Calculations on the removal of one surface atom as MgBr2(g) on OH-terminated MgO(111) (initial bridging hydroxyl density 13.1 nm⁻²) with 6.6 OH/nm² exchanged for Br (0.92 nm² cell) with rev-vdW-DF2//r2SCAN+rVV10 (remark: not checked against measurements; a rebuilt layer, which a real surface needn't reach; an upper bound) yield a ΔE$_{removal}$ at the most favorable site found, with any ligands drawn from the surface of 1.70 eV. With rev-vdW-DF2//r2SCAN+rVV10, we obtain for the removal of one surface atom as SiF3(g) on H-terminated 4H-SiC(000-1) (one H per top C atom) after adsorption of 4.1 HF per nm² (0.98 nm² cell) (remark: not checked against measurements; a rebuilt layer, which a real surface needn't reach; an upper bound; on the hexagonally stacked one of this polytype's two terraces) a ΔE$_{removal}$ at the most favorable site found, with any ligands drawn from the surface of 3.99 eV. Calculations on the removal of one surface atom as GeBr(g) on partially Br-substituted Ge(111):H (one H per top Ge atom, 7.2 H nm⁻² exchanged for Br) (1.25 nm² cell) with RPBE//r2SCAN+rVV10 (remark: not checked against measurements; an upper bound) yield a ΔE$_{removal}$ at the most favorable site found, with any ligands drawn from the surface of 2.56 eV. Calculations on the removal of one surface atom as SiF4(g) on rearranged F-bearing amorphous SiO$_{2}$ surface at an adsorbed HF coverage of 4.1 nm⁻² (1.45 nm² cell) with r2SCAN+rVV10 (remark: not checked against measurements; a rebuilt layer, which a real surface needn't reach; an upper bound; one patch of a glass that a learned potential made) yield a ΔE$_{removal}$ at the most favorable site found, with any ligands drawn from the surface of 1.88 eV. With rev-vdW-DF2//r2SCAN+rVV10, we obtain for the removal of one surface atom as HfBr4(g) on initially bare amorphous HfO2, after adsorbing 5.0 HBr per nm² (1.20 nm² cell) (remark: not checked against measurements; a rebuilt layer, which a real surface needn't reach; an upper bound; one patch of a glass that a learned potential made) a ΔE$_{removal}$ at the most favorable site found, with any ligands drawn from the surface of 4.01 eV. Calculations on the removal of one surface atom as ZrCl(g) on ZrN(100), initially unterminated, after 4.8 N/nm² were exchanged for 3 Cl each (0.84 nm² cell) with r2SCAN+rVV10 (remark: not checked against measurements; a rebuilt layer, which a real surface needn't reach; an upper bound) yield a ΔE$_{removal}$ at the most favorable site found, with any ligands drawn from the surface of 6.31 eV. With r2SCAN+rVV10, we obtain for the removal of one surface atom as CH2(g) on diamond(111), with one H on each top C atom, after adsorbing 4.6 H per nm² (0.88 nm² cell) (remark: not checked against measurements; a rebuilt layer, which a real surface needn't reach; an upper bound) a ΔE$_{removal}$ at the most favorable site found, with any ligands drawn from the surface of 5.70 eV. With r2SCAN+rVV10, we obtain for the removal of one surface atom as GaCl3(g) on rearranged OH-terminated amorphous InGaZnO$_{4}$ after adsorption of 5.2 HCl/nm² (1.16 nm² cell) (remark: not checked against measurements; a rebuilt layer, which a real surface needn't reach; an upper bound; one patch of a glass that a learned potential made) a ΔE$_{removal}$ at the most favorable site found, with any ligands drawn from the surface of 4.64 eV. Calculations on the removal of one surface atom as GaF3(g) on GaN(10-10) terminated by one NH$_{2}$ per top Ga and one H per top N, loaded with 8.1 HF/nm² (0.99 nm² cell) with r2SCAN+rVV10 (remark: not checked against measurements; an upper bound) yield a ΔE$_{removal}$ at the most favorable site found, with any ligands drawn from the surface of 4.56 eV. Calculations on the removal of one surface atom as Ru(g) on initially unpassivated ruthenium (10-10) surface with fluorine adsorbed to an areal density of 2.2 atoms/nm² (0.92 nm² cell) with rev-vdW-DF2//r2SCAN+rVV10 (remark: not checked against measurements; an upper bound; its electronic state is in doubt; not fully relaxed; r2SCAN+rVV10's magnetism here may be an artefact) yield a ΔE$_{removal}$ at the most favorable site found, with any ligands drawn from the surface of 8.20 eV. Calculations on the removal of one surface atom as AlBr(g) on initially unpassivated aluminum (100) surface with bromine adsorbed to an areal density of 3.1 atoms/nm² (1.27 nm² cell) with RPBE//r2SCAN+rVV10 (remark: not checked against measurements; a rebuilt layer, which a real surface needn't reach; an upper bound) yield a ΔE$_{removal}$ at the most favorable site found, with any ligands drawn from the surface of 1.58 eV. Calculations on the removal of one surface atom as SiF4(g) on Si(100)-(2×1), with one H on each dimer atom, after adsorbing 5.1 HF per nm² (1.18 nm² cell) with r2SCAN+rVV10 (remark: not checked against measurements; a rebuilt layer, which a real surface needn't reach; an upper bound) yield a ΔE$_{removal}$ at the most favorable site found, with any ligands drawn from the surface of 2.51 eV. With RPBE//r2SCAN+rVV10, we obtain for the removal of one surface atom as TiBr4(g) on initially bare rutile TiO2(110), after adsorbing 7.8 HBr per nm² (1.15 nm² cell) (remark: not checked against measurements; a rebuilt layer, which a real surface needn't reach; an upper bound; sensitive to the slab's thickness) a ΔE$_{removal}$ at the most favorable site found, with any ligands drawn from the surface of -1.81 eV. With r2SCAN+rVV10, we obtain for the removal of one surface atom as Mo(g) on initially bare Mo(100), after adsorbing 5.1 Br per nm² (0.79 nm² cell) (remark: not checked against measurements; an upper bound; r2SCAN+rVV10's magnetism here may be an artefact) a ΔE$_{removal}$ at the most favorable site found, with any ligands drawn from the surface of 6.39 eV. Calculations on the removal of one surface atom as Au(g) on initially bare Au(100), after adsorbing 5.9 Cl per nm² (1.34 nm² cell) with r2SCAN+rVV10 (remark: not checked against measurements; an upper bound) yield a ΔE$_{removal}$ at the most favorable site found, with any ligands drawn from the surface of 4.12 eV. With r2SCAN+rVV10, we obtain for the removal of one surface atom as AgH(g) on initially unpassivated silver (111) surface with hydrogen adsorbed to an areal density of 20.8 atoms/nm² (0.86 nm² cell) (remark: not checked against measurements; a rebuilt layer, which a real surface needn't reach; an upper bound) a ΔE$_{removal}$ at the most favorable site found, with any ligands drawn from the surface of 3.04 eV. With HSE06//r2SCAN+rVV10, we obtain for the removal of one surface atom as AsCl3(g) on GaAs(110) slab with 2.2 HCl per nm² adsorbed on its originally bare surface (1.35 nm² cell) (remark: not checked against measurements; an upper bound) a ΔE$_{removal}$ at the most favorable site found, with any ligands drawn from the surface of 5.54 eV. Calculations on the removal of one surface atom as AlBr3(g) on AlN(0001) surface with 3/4 ML NH$_{2}$ and 1/4 ML NH$_{3}$ atop Al, after substitution of Br for 9.0 NH$_{2}$ per nm² (1.00 nm² cell) with r2SCAN+rVV10 (remark: not checked against measurements; a rebuilt layer, which a real surface needn't reach; an upper bound; the polar slab has an unscreened field) yield a ΔE$_{removal}$ at the most favorable site found, with any ligands drawn from the surface of 1.36 eV. Calculations on the removal of one surface atom as Co(g) on 0.9 Br atoms nm⁻² on initially bare CoSi$_{2}$(111) ending in a Si-Co-Si trilayer (1.10 nm² cell) with rev-vdW-DF2//r2SCAN+rVV10 (remark: not checked against measurements; an upper bound) yield a ΔE$_{removal}$ at the most favorable site found, with any ligands drawn from the surface of 6.36 eV. With RPBE//r2SCAN+rVV10, we obtain for the removal of one surface atom as NiO(g) on O/NiSi(010) (coverage 7.1 atoms nm⁻², clean starting surface, Pnma cell with b shortest) (1.13 nm² cell) (remark: not checked against measurements; a rebuilt layer, which a real surface needn't reach; an upper bound; the starting surface has a lower form) a ΔE$_{removal}$ at the most favorable site found, with any ligands drawn from the surface of 7.15 eV. Calculations on the removal of one surface atom as H2O(g) on fluorinated bixbyite Y2O3(111), with 3.1 bridging F per nm², after adsorbing 1.0 HF per nm² (1.94 nm² cell) with r2SCAN+rVV10 (remark: not checked against measurements; an upper bound) yield a ΔE$_{removal}$ at the most favorable site found, with any ligands drawn from the surface of 4.30 eV. Calculations on the removal of one surface atom as GaBr3(g) on restructured bare (010) surface of β-Ga$_{2}$O$_{3}$ following adsorption of 7.3 molecules of HBr per square nanometer (1.37 nm² cell) with r2SCAN+rVV10 (remark: not checked against measurements; a rebuilt layer, which a real surface needn't reach; an upper bound) yield a ΔE$_{removal}$ at the most favorable site found, with any ligands drawn from the surface of 1.53 eV. With r2SCAN+rVV10, we obtain for the removal of one surface atom as RhO2(g) on initially unpassivated rhodium (111) surface with oxygen adsorbed to an areal density of 16.1 atoms/nm² (0.75 nm² cell) (remark: not checked against measurements; an upper bound; its electronic state is in doubt; r2SCAN+rVV10's magnetism here may be an artefact) a ΔE$_{removal}$ at the most favorable site found, with any ligands drawn from the surface of 5.00 eV. Calculations on the removal of one surface atom as H2O(g) on (1-102) surface of α-Al$_{2}$O$_{3}$ with 6.6 HF per nm² adsorbed on the clean surface (1.22 nm² cell) with HSE06//r2SCAN+rVV10 (remark: not checked against measurements; an upper bound) yield a ΔE$_{removal}$ at the most favorable site found, with any ligands drawn from the surface of 2.51 eV.